Computed values

formula & case & functional & remark & ground-state Bader charge of Si [e] & Bader charge of Si with the core hole (hole charge included) [e] & change in adsorbate Bader electron population from the ground state to the core-hole state (overestimates electron transfer) \\
\hline
SiO$_{2}$ (amorphous, 4.1 surface OH per nm²) & Si atom (in a molecule with no bond to the surface; bonded to 2 N and 2 C) of intact adsorbed SiMe2(NMe2)2, coverage = 0.69/nm2 & r²SCAN on r²SCAN+rVV10 geometries & one small patch, and a learned potential made the glass; the surface is metastable, as it has a lower form & 2.92 & 2.41 & 0.08 \\